Computed values

compound, case, theory, remark, top-interface electron Schottky barrier shift with respect to the unmodified interface [eV]
a shorted capacitor of polar (Pca21) Hf0.5Zr0.5O2 (111) between Ru(0001) electrodes, "6 cation planes thick, ordered alloy, hcp Ru strained to fit the film, abrupt single-domain model, polarization counted from cubic fluorite, with Pt in place of the metal of the electrode's first plane at its top interface, polarized toward the top interface", RPBE on r2SCAN+rVV10 geometries, not checked against measurements, 0.07
"shorted FeCAP made of (001)-oriented Pca21 Hf₀.₅Zr₀.₅O₂ and (111)-oriented, titanium-terminated TiN electrodes", "N = 8 cation planes, ordered alloy, strained rock-salt TiN fitted to the film, atomically sharp single-domain model, polarization referenced to cubic fluorite, Nb replacing the electrode metal in the plane touching the top interface, polarization directed away from the top interface", r2SCAN+rVV10, not checked against measurements; the film became distorted at an interface; the reference film became distorted at an interface, 0.08